Simulation summary

fluorite-type SnO₂ | r2SCAN (remark: doubtful) | mean distance to the nearest neighbour 2.194 Å | lattice constant a 5.067 Å | mean distance from the Sn site to its 8 nearest neighbours 2.194 Å
magnesium tin zinc oxide MgSn₂ZnO₄ in No. 47, using the MgCu₂ZnO₄ cell parameters | PBE | mean distance to the nearest neighbour 2.071 Å | mean distance from the Sn site to its 6 nearest neighbours 2.139 Å
Ag₅In₃Bi₄ intermetallic in No. 25, using the Ag₅In₃Sb₄ cell parameters | PBEsol | mean distance to the nearest neighbour 2.948 Å | mean distance from the Bi site to its first shell of neighbours 3.104 Å
Li4MoFe3P4 in Amm2, -3% biaxial strain in the (100) plane, other dimensions held | PBE | mean distance to the nearest neighbour 2.327 Å | shortest distance from P to its first shell of neighbours 2.207 Å | longest distance from P to its first shell of neighbours 2.780 Å
PtCd₂ intermetallic in No. 225 | PBEsol | mean distance to the nearest neighbour 2.746 Å | lattice constant a 6.341 Å | mean distance from the Cd site to its 4 nearest neighbours 2.746 Å
BaMnSO₂ in No. 123, using the SrMnSO₂ cell parameters | LDA | mean distance to the nearest neighbour 2.146 Å | mean distance from the Ba site to its 12 nearest neighbours 2.883 Å
LiNiO₆Cl in No. 149, +2% biaxial (112̄0) strain at constant perpendicular cell length | PBE | mean distance to the nearest neighbour 1.777 Å | shortest distance from Li to its first shell of neighbours 2.255 Å | longest distance from Li to its first shell of neighbours 2.302 Å
scandium manganese tin silicide ScMn₆Sn₃Si₃ in No. 187, +2.4% biaxial (0001) strain at constant perpendicular cell length | PBEsol | mean distance to the nearest neighbour 2.594 Å | shortest distance from Mn to its first shell of neighbours 2.526 Å | longest distance from Mn to its first shell of neighbours 2.696 Å